Simulation summary

PBEsol ΔSCF on r2SCAN geometries run on monoclinic zirconia, H interstitial defect neighboring Cl on the O site, charge 0, on the O site with 3 Zr at 2.05 to 2.16 Å, atom: Zr with 6 O at 2.05 to 2.35 Å, 1 H at 2.14 Å and 1 Cl at 2.77 Å, 2.1 Å from the defect (remark: such values missed their lab check, which had only other elements) finished: Zr 3d core-level shift relative to the perfect crystal = 0.12 eV
HSE06 ΔSCF run on amorphous ZrO2 on amorphous Al2O3, Zr atom (bonded to 5 O at 1.97 to 2.29 Å; 2.1 Å from the defect's centre; 0.4 Å into the amorphous ZrO2 from the interface) at an O vacancy (charge 0; 0.3 Å into the amorphous Al2O3 from the interface) in a stack (remark: atoms' shifts narrowly missed their lab check; one small model of the interface) finished: Zr 3d CLS vs. the same atom with the defect absent = -0.91 eV